First-principles data

| Crystal | Symmetry | System | Method | Remark | Surface energy [J/m²] |
|---|---|---|---|---|---|
| ordered Cd$_{0.25}$Zn$_{0.75}$S$_{0.5}$Te$_{0.5}$(11$\bar{2}$0) | #156 | slab thickness = 10.3 Å | r2SCAN+SOC | doubtful: it includes the strain energy of another functional's geometry | 0.27 |
| HgNaSe(010) | #12 | slab thickness = 10.7 Å | DFT (r2SCAN) | - | 0.25 |
| ordered Mg$_{0.5}$Cd$_{0.5}$S$_{0.5}$Se$_{0.5}$(11$\bar{2}$0) | #156 | slab thickness = 6.3 Å | PET-MAD-S 1.6+D3(BJ) (machine-learned potential) | - | 0.61 |
| Cu$_2$O$_3$Si(110) | #36 | slab thickness = 4.7 Å | DFT-LDA | doubtful: it includes the strain energy of another functional's geometry | 0.70 |